{"compound": "magnesium orthostannate (Mg2SnO4)", "space_group": "Pbam, orthorhombic", "method": "derived from a search for surface states (r2SCAN)", "semi-local surface gap normalised to the bulk value, Eg,surf/Eg,bulk [%]": 98}
{"compound": "Cu3PSe2S2", "space_group": "Pmn21, orthorhombic", "method": "HSE06", "atomic volume [Å^3/atom]": 19.1}
{"compound": "MoB", "space_group": "I41/amd", "method": "r2SCAN", "crystallographic density Dx [g/cm^3]": 8.61, "energy relative to competing phases [meV/atom]": -82, "cohesive energy Ec [eV atom⁻¹]": 6.44, "DOS(EF) [per eV per atom]": 0.31, "experiment": "density = 8.77 g/cm³ (tetragonal, X-ray density)"}
{"compound": "KZnAs (potassium zinc arsenide)", "space_group": "P63/mmc, hexagonal", "method": "HSE06", "calculated bandgap [eV]": 1.08}